DFT results

* MgNaSb in F$\bar{4}$3m: DFT-r2SCAN theoretical density 3.37 g/cm^3, signed distance to the hull of all other phases (positive above) 69 meV atom⁻¹, energy of cohesion 2.37 eV atom⁻¹
* Cs2HgF4 in I4/mmm: DFT-HSE06 magnetic moment per atom 0.0 Bohr magnetons per atom
* CsYCdSe3 in Cmcm: r²SCAN+rVV10 theoretical density 5.09 g/cm^3, signed distance to the hull of all other phases (positive above) -7 meV atom⁻¹, energy of cohesion 4.04 eV atom⁻¹; vs measured: density 5.114 g/cm³ (orthorhombic, 153 K, calculated from X-ray cell)
* NbTi in Cmmm: DFT-r2SCAN theoretical density 6.59 g/cm^3, signed distance to the hull of all other phases (positive above) 50 meV atom⁻¹, energy of cohesion 5.51 eV atom⁻¹, electronic density of states at the Fermi level N(E$_F$) 1.23 per eV per atom